DFT results

LaF₃(0001), top La atom (originally bonded to 9 F) carrying 2 H (the surface has 2 F fewer), 1.33 nm² cell | r²SCAN+rVV10 | Bader charge of the La atom 2.27 e | total Bader charge of the ligands -1.22 e | Δz(La), outward positive -0.02 angstrom | shortest bond distance from the La atom to the surface 2.39 angstrom | number of unbroken bonds between the La atom and the surface 7